PBEsol on HSE06 geometries run on GaAs, Ga-Ga pair (Ga_As–Ga_As), charge 0, spin 1, about Cs symmetry, nucleus: Ga with 4 Ga at 2.40 to 2.57 Å, part of the defect and with the most spin, mean of 2 alike (remark: the ground state is unsure; not a gapped ground state in this method; the isotropic part lacks core polarization) finished: isotropic ⁶⁹Ga hyperfine coupling a = -10.9 MHz, axial ⁶⁹Ga hyperfine coupling b (A∥ = a + 2b) = 31.0 MHz